Simulation summary

1. Al3 Ni2 (P3̄m1), chlorine in an interstitial position (Clᵢ), under 1 bar each of HCl and H2, if no compound forms: PBEsol on rescaled r2SCAN geometries (remark: not checked against measurements; the lowest interstitial has a host atom off its site, which may take a high barrier to reach; in the undisturbed crystal it would dissolve less, bind to vacancies much more strongly and perhaps move faster) log10 of the solubility in Cl atoms per host atom (100 °C) -39.7, log10 of the solubility in Cl atoms per host atom (400 °C) -23.9, log10 of the solubility in Cl atoms per host atom (800 °C) -16.5
2. Ag (Fm3̄m), chlorine in an interstitial position (Clᵢ), under 1 bar of Cl2, if no compound forms: PBEsol on rescaled r2SCAN geometries (remark: not checked against measurements) log10 of the solubility in Cl atoms per host atom (100 °C) -36.9, log10 of the solubility in Cl atoms per host atom (400 °C) -22.4, log10 of the solubility in Cl atoms per host atom (800 °C) -15.7
3. Si2 Ti1 (Cmcm), chlorine in an interstitial position (Clᵢ), under 1 bar of Cl2, if no compound forms: RPBE on rescaled r2SCAN geometries (remark: not checked against measurements) log10 of the solubility in Cl atoms per host atom (100 °C) -85.8, log10 of the solubility in Cl atoms per host atom (400 °C) -49.9, log10 of the solubility in Cl atoms per host atom (800 °C) -33.2
4. Ta2C (P-3m1), interstitial Cl, Cl takes a site of C and pushes that atom out, under 1 bar each of HCl and H2, if no compound forms: RPBE on rescaled r2SCAN geometries (remark: not checked against measurements; the lowest interstitial has a host atom off its site, which may take a high barrier to reach; in the undisturbed crystal it would dissolve less, bind to vacancies more strongly and perhaps move faster) log10 of the solubility in Cl atoms per host atom (100 °C) -82.5, log10 of the solubility in Cl atoms per host atom (400 °C) -47.8, log10 of the solubility in Cl atoms per host atom (800 °C) -31.7